Computed values

Ce₂UTaN₆ (P2₁/c)
functional: r²SCAN
electric field gradient Vzz at Ta: 10.5 ×10²¹ V/m²
ηQ(Ta): 0.99
Ta quadrupolar coupling constant CQ (absolute value): 808 MHz
highest nuclear quadrupole resonance frequency of tantalum: 155 MHz

Cu₂CdGeTe₃Se (Cm)
functional: r2SCAN+rVV10
electric field gradient Vzz at Cu: -0.91 ×10²¹ V/m²
ηQ(Cu): 0.36
Cu quadrupolar coupling constant CQ (absolute value): 4.82 MHz
highest nuclear quadrupole resonance frequency of copper: 2.46 MHz
electric field gradient Vzz at Cd: 2.48 ×10²¹ V/m²
ηQ(Cd): 0.15

Ba₆MgAg₃ (P2₁/m)
functional: r²SCAN
electric field gradient Vzz at Mg: 0.45 ×10²¹ V/m²
ηQ(Mg): 0.97
Mg quadrupolar coupling constant CQ (absolute value): 2.17 MHz
highest nuclear quadrupole resonance frequency of magnesium: 0.578 MHz

Cs₂TlTaO₄ (Imm2)
functional: r²SCAN
electric field gradient Vzz at Cs: 8.91 ×10²¹ V/m²
ηQ(Cs): 0.62
Cs quadrupolar coupling constant CQ (absolute value): 0.739 MHz
highest nuclear quadrupole resonance frequency of cesium: 0.152 MHz
electric field gradient Vzz at Tl: -23.3 ×10²¹ V/m²
ηQ(Tl): 0.82

Tl₃In(AsO₄)₂ (C2/m)
functional: r²SCAN
electric field gradient Vzz at In: 5.20 ×10²¹ V/m²
ηQ(In): 0.19
In quadrupolar coupling constant CQ (absolute value): 97.1 MHz
highest nuclear quadrupole resonance frequency of indium: 16.1 MHz
electric field gradient Vzz at As: -4.46 ×10²¹ V/m²
ηQ(As): 0.80

Ti4CO (I41md)
functional: r²SCAN
electric field gradient Vzz at C: 0.45 ×10²¹ V/m²
ηQ(C): 0.80
electric field gradient Vzz at O: 0.12 ×10²¹ V/m²
ηQ(O): 0.11
O quadrupolar coupling constant CQ (absolute value): 0.076 MHz
highest nuclear quadrupole resonance frequency of oxygen: 0.023 MHz

Ba₈PdPt₂Au (P2/m)
functional: r²SCAN
electric field gradient Vzz at Pd: 1.58 ×10²¹ V/m²
ηQ(Pd): 0.71
Pd quadrupolar coupling constant CQ (absolute value): 25.1 MHz
highest nuclear quadrupole resonance frequency of palladium: 6.98 MHz

BaRuGa₂Al (P4/mmm)
functional: r²SCAN
electric field gradient Vzz at Ba: 0.58 ×10²¹ V/m²
ηQ(Ba): 0.00
Ba quadrupolar coupling constant CQ (absolute value): 3.32 MHz
highest nuclear quadrupole resonance frequency of barium: 1.66 MHz
electric field gradient Vzz at Ru: 0.41 ×10²¹ V/m²
ηQ(Ru): 0.00